First-principles data

LDA predicts that K on the Ba site in Ba₃W₂O₉ (R-3c) (1 of 6 replaced) has a substitution energy of 4.69 eV.
GGA-PBE gives a film, in (10-10) orientation, of zinc monoxide (approximately 11 Å thick, with Cu on the outermost Zn sites) a calculated band gap of 0.00 eV.
GGA-PBEsol predicts that Y2O2Te (I4/mmm) has a calculated band gap of 1.01 eV.
Measurements on Ag2S (α, monoclinic, P21/c) find a density of 7.234 g/cm³ (pycnometric). r²SCAN predicts that Ag2S (Cmcm) has a lattice constant a of 4.744 Å, a lattice parameter b of 6.989 Å, a unit-cell edge length c of 7.397 Å, a density of 6.712 g/cm³, a mean nearest-neighbour (NN) spacing of 2.443 Å and a smallest interatomic separation of 2.414 Å.